Computed values

* N$_{2}$O(ads) → NO(ads) + N(ads) on Ru(0001) at a CH$_{2}$CHCH$_{2}$ precoverage of 2.9 nm⁻², 1.02 nm² cell: optB88-vdW//rev-vdW-DF2 (remark: the same calculation in rev-vdW-DF2 missed its lab check on clean surfaces' barriers; the clean surface's value is doubtful) ΔΔE_TS (covered − clean, each vs. gas phase) -0.28 eV
* F loss from WOF$_{4}$* to give WOF$_{3}$* and F* on the Si-terminated (112) facet of tetragonal-phase WSi$_{2}$ already carrying 12.1 O adatoms per nm², 1.24 nm² cell: r2SCAN+rVV10//rev-vdW-DF2 (remark: the same calculation in rev-vdW-DF2 missed its lab check on clean surfaces' barriers; the barrier may be too high, as the path starts above the reactants' lowest state; the surface itself rearranges; the layer rearranges into a higher form than its reference, and a lower one may exist; may include a further rebuilding of the surface; DFT didn't follow the whole path; an earlier saddle may be higher; the clean surface's value is doubtful) ΔΔE_TS (covered − clean, each vs. gas phase) 0.14 eV